First-principles data

Ru (space group P63/mmc), Al-S pair (Al on Ru's site and S on Ru's site), 96-site supercell, 3.02 Å apart, on lattice sites 2.65 Å apart, sharing 2 host neighbours
functional: r2SCAN meta-GGA
change in total relaxation volume on association of the two defects: 0.1 Å3
largest displacement among the host lattice atoms: 0.07 Å
QTAIM atomic charge q(Al): 1.94 e
nearest Al–Ru separation: 2.65 Å
distance of the aluminum atom from its nominal lattice position: 0.04 Å
QTAIM atomic charge q(S): -0.56 e

molybdenum (space group Im-3m, No. 229), pair of substitutional ruthenium (replacing molybdenum) and interstitial nitrogen atoms, 108-site supercell, pair distance 1.93 Å, no shared host neighbors, N coordinated to 5 Mo
functional: r2SCAN meta-GGA
change in total relaxation volume on association of the two defects: -0.5 Å3
largest displacement among the host lattice atoms: 0.36 Å
QTAIM atomic charge q(Ru): -0.55 e
nearest Ru–Mo separation: 2.58 Å
distance of the ruthenium atom from its nominal lattice position: 0.40 Å
QTAIM atomic charge q(N): -1.43 e